formula  symmetry  case  theory  non-dissociative N2 adsorption energy with the r2SCAN functional [eV]
monoclinic Ga3PdEr2(20-1) surface  Cm  -  r²SCAN  -0.61
triclinic Al3Fe4(01-3) surface  P1  -  r²SCAN  -0.51
NaCuIn4  Cmcm  (112) surface  r²SCAN  -0.14
monoclinic Ga13Co4(11-1) surface  C2/m  -  r²SCAN  -1.05
orthorhombic LaBaSi2(010) surface  Cmcm  -  r²SCAN  -1.03
rhombohedral Co15Mn2Tm2(10-11) surface  R-3m  -  r²SCAN  -0.84
tetragonal Sn3La6O2(001) surface  I4/mmm  -  r²SCAN  -0.25
cubic Zr4CuTe8(100) surface  F-43m  -  r²SCAN  -0.32